{"formula": "4H-SiC", "sg": "P63mc", "case": "F on C's site next to Sc on Si's site, 4H polytype, charge -1, spin 1/2, on the hexagonal site of Si and the quasi-cubic site of C, about Cs symmetry, nucleus: C with 4 Si at 1.84 to 1.90 Å, 3.55 Å from the atom with the most spin, mean of 2 alike", "xc": "HSE06 hybrid DFT", "carbon-13 contact hyperfine coupling [MHz]": 10.9, "dipolar ¹³C hyperfine coupling constant T (A∥ = a_iso + 2T) [MHz]": 2.39, "∫(ρ↑ − ρ↓) dV over the atom's Voronoi cell [electrons]": 0.024, "integrated s spin density inside the atomic PAW sphere [electrons]": 0.002, "site-projected net spin of p character (PAW sphere) [electrons]": 0.009}
{"formula": "C", "sg": "Fd-3m", "case": "Se on C's site, charge +1, spin 1/2, about Cs symmetry, nucleus: C with 3 C at 1.49 to 1.54 Å and 1 Se at 1.80 Å, 1.8 Å from the atom with the most spin, mean of 2 alike", "xc": "DD-PBE0 on HSE06 geometries", "carbon-13 contact hyperfine coupling [MHz]": 85.1, "dipolar ¹³C hyperfine coupling constant T (A∥ = a_iso + 2T) [MHz]": 15.7, "∫(ρ↑ − ρ↓) dV over the atom's Voronoi cell [electrons]": 0.133}